Calculated properties

Calculations on rhombohedral ordered LiTa0.5Nb0.5O3 (R3) (+1.5% isotropic strain within the (0001) plane) with DFT (PBE) yield a cell parameter a of 5.329 Å, a c of 14.42 Å, a crystallographic density D_x of 5.391 g cm⁻³, an average nearest-neighbor distance of 1.974 Å, a smallest first-neighbour distance of tantalum of 1.919 Å and a d_max from Ta to its first coordination shell of 2.128 Å.

As measured, AgCl (Fm-3m) has a = 5.55 Å (cubic) and a density of 5.56 g/cm³ (single crystal, 293 K). Calculations on rocksalt silver chloride (Fm-3m) with DFT (PBE) yield a cell parameter a of 5.606 Å, a crystallographic density D_x of 5.404 g cm⁻³, an average nearest-neighbor distance of 2.803 Å, a smallest first-neighbour distance of silver of 2.803 Å and a d_max from Ag to its first coordination shell of 2.803 Å.

With DFT (PBEsol), we obtain for orthorhombic ordered In0.5Ga0.5P (Pmn21) a cell parameter a of 3.982 Å, a b of 6.941 Å, a c of 6.540 Å, a crystallographic density D_x of 4.528 g cm⁻³, an average nearest-neighbor distance of 2.397 Å and a smallest first-neighbour distance of gallium of 2.345 Å.

With DFT (PBEsol), we obtain for tetragonal Fe2Si3 (P-4c2) a cell parameter a of 5.275 Å, a c of 8.377 Å, a crystallographic density D_x of 5.583 g cm⁻³, an average nearest-neighbor distance of 2.198 Å, a smallest first-neighbour distance of silicon of 2.182 Å and a d_max from Si to its first coordination shell of 2.422 Å.

With PBE+D3(BJ), we obtain for trigonal ordered GaTe0.5Se0.5 (P-3m1) (-1% isotropic strain within the (0001) plane) a cell parameter a of 3.894 Å, a c of 16.35 Å, a crystallographic density D_x of 5.352 g cm⁻³, an average nearest-neighbor distance of 2.510 Å, a smallest first-neighbour distance of selenium of 2.516 Å and a d_max from Se to its first coordination shell of 2.516 Å.

With DFT (r2SCAN), we obtain for tetragonal RuPt (P4/mmm) (+1.6% isotropic strain within the (001) plane) a cell parameter a of 2.758 Å, a c of 3.843 Å, a crystallographic density D_x of 16.83 g cm⁻³, an average nearest-neighbor distance of 2.738 Å, a smallest first-neighbour distance of platinum of 2.738 Å and a d_max from Pt to its first coordination shell of 2.758 Å.

With DFT (PBEsol), we obtain for rhombohedral CaMgOS (R3m) (remark: doubtful: the cell's symmetry or starting geometry may have kept it from a lower structure) a cell parameter a of 3.519 Å, a c of 17.32 Å, a crystallographic density D_x of 3.017 g cm⁻³ and an average nearest-neighbor distance of 2.411 Å.

Experiment gives Ta2Al (Nb2Al type, P42/mnm) at ambient pressure a = 9.828, c = 5.232 Å. Experiment gives Ta2Al (P42/mnm) at ambient pressure a density of 12.774 g/cm³ (X-ray). Calculations on σ-Ta2Al (under an applied pressure of 7.5 GPa) with DFT (r2SCAN) yield a cell parameter a of 9.783 Å, a c of 5.128 Å, a crystallographic density D_x of 13.16 g cm⁻³, an average nearest-neighbor distance of 2.620 Å, a smallest first-neighbour distance of aluminum of 2.641 Å and a d_max from Al to its first coordination shell of 3.021 Å.

With DFT (PBEsol), we obtain for monoclinic Co2GeS2Se (P21) (+2.4% isotropic strain within the (010) plane) a cell parameter a of 5.654 Å, a b of 5.473 Å, a c of 5.663 Å, a crystallographic density D_x of 6.325 g cm⁻³, an average nearest-neighbor distance of 2.272 Å and a smallest first-neighbour distance of selenium of 2.362 Å.

With DFT (PBEsol), we obtain for trigonal Ti2MoN3 (P-3m1) (under an applied pressure of 3 GPa) a cell parameter a of 2.946 Å, a c of 7.473 Å, a crystallographic density D_x of 6.910 g cm⁻³, an average nearest-neighbor distance of 2.096 Å, a smallest first-neighbour distance of molybdenum of 2.154 Å and a d_max from Mo to its first coordination shell of 2.154 Å.

Calculations on rhombohedral Zn3GeO4 (R3m) (+1% isotropic strain within the (0001) plane) with r²SCAN+rVV10 yield a cell parameter a of 3.323 Å, a c of 30.62 Å, a crystallographic density D_x of 5.660 g cm⁻³, an average nearest-neighbor distance of 1.970 Å, a smallest first-neighbour distance of germanium of 1.947 Å and a d_max from Ge to its first coordination shell of 1.992 Å.

Calculations on Li2PbHfSe4 (Pmm2) (at 1 GPa) with DFT (PBEsol) yield a cell parameter a of 3.863 Å, a b of 5.399 Å, a c of 8.524 Å, a crystallographic density D_x of 6.683 g cm⁻³, an average nearest-neighbor distance of 2.685 Å and a smallest first-neighbour distance of selenium of 2.620 Å.